1. ScGa2AlN4 in P-42m, -1.6% biaxial strain in the (100) plane: mTASK calculated electronic band gap 3.69 eV